Simulation summary

HSE06 run on interstitial nitrogen near the interface of SiO2 on Si3N4, 1.1 Å deep in a-SiO2 from interface 2, 1 N + 1 Si bonded in charge state +1, 3 Si bonded in charge state -3 (remark: one site in one model; a metastable level; its depth differs with its charge; this method missed its lab check) finished: transition level above valence band of amorphous Si3N4 (+1/0) = 0.78 eV, transition level below conduction band of amorphous Si3N4 (+1/0) = 3.66 eV, transition level above valence band of amorphous SiO2 (+1/0) = 3.12 eV, transition level below conduction band of amorphous SiO2 (+1/0) = 4.36 eV